Br6CeI2 in No. 15; r2SCAN+rVV10; band center ε_4p − E_VBM of occupied Br states -2.36 eV
intermetallic La2Pt4Zn3In in No. 115; r2SCAN; unscreened Drude plasma energy 4.34 eV; minimum unscreened ħω_p over polarizations 3.93 eV; lowest plasmon energy ħω_pl 11.18 eV; quasi-static Q_LSPR (−ε_1/ε_2) at 633 nm 0.47; solar-weighted absorptance of an optically thick sample 37 %; visible light transmittance of a 10 nm film 37 %
Rb2CeCu2Se4 (rubidium cerium copper selenide) in No. 12; r2SCAN+rVV10; nearest-neighbour bond length d(Cu–Se) 2.43 Å; nearest-neighbour bond length d(Ce–Se) 2.85 Å; nearest-neighbour bond length d(Rb–Se) 3.39 Å
intermetallic Rh2Pt in No. 71; r2SCAN; electronic density of states at the Fermi level N(E_F) 1.52 per eV per atom
La21Co8Sn7C12 in Fm-3m, 119Sn Mössbauer spectrum; r2SCAN; average Mössbauer isomer shift (IS) referenced to CaSnO3 or SnO2 1.86 mm/s
Cl6Cu2GeRb2 in No. 12; r2SCAN; E_g (r2SCAN, no SOC) 1.80 eV
HfPdAg in I4mm; r2SCAN; absorptive part of the interband relative permittivity at 0.5 eV 2.0; absorptive part of the interband relative permittivity at 0.75 eV 7.2; absorptive part of the interband relative permittivity at 1 eV 15; absorptive part of the interband relative permittivity at 1.25 eV 19; absorptive part of the interband relative permittivity at 1.5 eV 12; absorptive part of the interband relative permittivity at 2 eV 14
intermetallic TiV3W2 in No. 164; r2SCAN; resistivity × MFP, worst axis 28.4 ×10⁻¹⁶ Ω m²
Sc6PdTe2 (scandium palladium telluride) in No. 189; r2SCAN; average atomic basin volume of scandium from Bader analysis 14.7 Å3; average atomic basin volume of palladium from Bader analysis 37.1 Å3; average atomic basin volume of tellurium from Bader analysis 37.4 Å3
MgMnTeO6 in P312; r2SCAN+U; valence-band hole effective mass within the ab plane 3.5 m_0; hole mass parallel to the c-axis 1.6 m_0
intermetallic CaCu6Ga2 in No. 123; r2SCAN; copper 3d occupation number per atom 9.8; occupied Cu 3d band centre relative to E_F -3.06 eV; gallium 4s occupation number per atom 1.3; occupied Ga 4s band centre relative to E_F -6.79 eV; gallium 4p occupation number per atom 2.9; occupied Ga 4p band centre relative to E_F -2.77 eV
intermetallic V2In in No. 139; r2SCAN; mean imaginary part of the interband dielectric function from 800 to 2500 nm 13